According to HSE06 (partly with r²SCAN force constants) + T-matrix and Boltzmann transport, O_i in 3C-SiC (electrically neutral, 1x10^20 defects/cc) (remark: the same calculation in r2SCAN missed its lab check; from a small supercell, whose images affect the defect strongly; rough, as an atom is too loosely held to be harmonic) has a decrease in the lattice contribution to the thermal conductivity at 300 K of 51 % and an additional thermal resistivity at 300 K of 1.9 m K/kW.